Calculated properties

orthorhombic CuFeCoSn2 (space group Pmma) by DFT-PBEsol → magnetic moment 0.3 μB/atom
Sc3Au2AlZn3 (space group Cm) by DFT-PBEsol (remark: doubtful: the cell and its end members may not have kept one structure) → energy of mixing from Sc3Au2Zn4 and Sc3Au2Al4 in the C2/m structure -10.85 meV/atom
D024 TiPt3, molybdenum atom occupying a titanium lattice site (site 1 of 2), on 1 of 8 sublattice sites by MS-PBEl → density of states within about 0.4 eV of the Fermi level 0.570 states/eV per atom
hexagonal Ta3GaC2 (space group P6_3/mmc), neutral tantalum-site vacancy (3-fold site), 48-atom supercell, referenced to the pure elements by DFT-PBEsol → formation energy 3.5 eV